When substitutional Ir on the In site in chalcopyrite silver indium selenide (1 out of 10) is calculated with r2SCAN meta-GGA, the computed largest gap near EF is 0.405 eV and the computed energy separation between the highest filled and lowest empty states is 0.000 eV. In the lab, undoped AgInSe2 (I-42d) shows a band gap of 1.18 eV. When substitutional Cd on the In site in Cu2In [No. 227] (1 out of 8) is calculated with vdW-DF-cx (remark: doubtful), the density of states N(E) averaged over approximately EF ± 0.4 eV is 0.331 states/eV per atom.